Computed values

1. copper chromium disulfide [R3m, No. 160], (11-20) face, 3.5 Å thick film: DFT (PBEsol) workfunction 4.81 eV
2. 3R-NbS2 [R3m], sheet, 2 layers: rev-vdW-DF2 workfunction 6.25 eV